AuTe2I [Pmma, orthorhombic], shear strain of +1.5% between the [010] and [100] directions by PET-OMAD-S (machine-learned potential) → energy relative to the unstrained cell 0.236 meV/atom, shear stress 0.140 GPa
RuAs4 [P21/c, monoclinic], biaxial ε_∥ = +2%, (100) plane by PET-MAD-S 1.6 (machine-learned potential) → energy relative to the unstrained cell 10.31 meV/atom, mean in-plane stress, positive in tension 4.240 GPa
Sn2TiS2Se4 [P3m1, trigonal], ε_[11-20] = +2%, uniaxial by PBE+D3(BJ) → energy relative to the unstrained cell 2.647 meV/atom, uniaxial stress, positive in tension 1.809 GPa
Zn2CdMg3O6 [Cm, monoclinic], biaxial ε_∥ = -1%, (001) plane by GGA-PBE → energy relative to the unstrained cell 1.277 meV/atom, mean in-plane stress, positive in tension -1.559 GPa
NbRu [P4/mmm], +1.2% uniaxial strain along [110] by GGA-PBEsol (remark: doubtful) → energy relative to the unstrained cell 0.977 meV/atom
w-BN [P63mc], +2% biaxial strain in the (10-10) plane, other dimensions held by PET-OMat-S (machine-learned potential) → energy relative to the unstrained cell 14.02 meV/atom, mean in-plane stress, positive in tension 18.10 GPa
Ga3AsSb2 [P3m1, trigonal], biaxial ε_∥ = +1%, (0001) plane by CHGNet 0.3.0 (machine-learned potential) → energy relative to the unstrained cell 0.806 meV/atom, mean in-plane stress, positive in tension 0.468 GPa
zinc-blende SnC [F-43m], +1.6% uniaxial strain along [110] by BLYP → energy relative to the unstrained cell 2.640 meV/atom, uniaxial stress, positive in tension 2.887 GPa
Al4In3P3As4 [R3m, rhombohedral], ε_[0001] = +0.8%, uniaxial by DFT-LDA (remark: doubtful: it includes the strain energy of another functional's geometry) → energy relative to the unstrained cell 1.536 meV/atom
SnSiGe2 [I-42d, tetragonal], biaxial ε_∥ = +1.5%, (001) plane by PET-OMAD-S (machine-learned potential) → energy relative to the unstrained cell 2.794 meV/atom, mean in-plane stress, positive in tension 1.204 GPa
Ge3Si [C2/m, monoclinic], ε_[001] = +1%, uniaxial by GFN1-xTB (tight binding) → energy relative to the unstrained cell 0.737 meV/atom, uniaxial stress, positive in tension 0.986 GPa
Al3As2Sb [P3m1, trigonal], ε_[1-100] = -0.75%, uniaxial by SevenNet-l3i5 (machine-learned potential) → energy relative to the unstrained cell 0.325 meV/atom, uniaxial stress, positive in tension -0.541 GPa
In5GaAs6 [Pm], +1.5% biaxial strain in the (010) plane, other dimensions held by PET-OMAD-S (machine-learned potential) → energy relative to the unstrained cell 4.924 meV/atom, mean in-plane stress, positive in tension 1.841 GPa
rutile ZnF2 [P42/mnm], +3% uniaxial strain along [001], other dimensions held by DFT-LDA → energy relative to the unstrained cell 6.516 meV/atom, uniaxial stress, positive in tension 6.053 GPa
BiNaCl4, two-dimensional structure, +4% in-plane biaxial strain by PBEsol+D3 → energy relative to the unstrained cell 6.485 meV/atom, mean in-plane stress, positive in tension 0.653 N/m
CoCd2MgO4 [Cm, monoclinic], -4.5% strain along the [001] axis, no transverse cell relaxation by MACE-MPA-0 (machine-learned potential) (remark: doubtful) → energy relative to the unstrained cell 14.12 meV/atom, uniaxial stress, positive in tension -6.666 GPa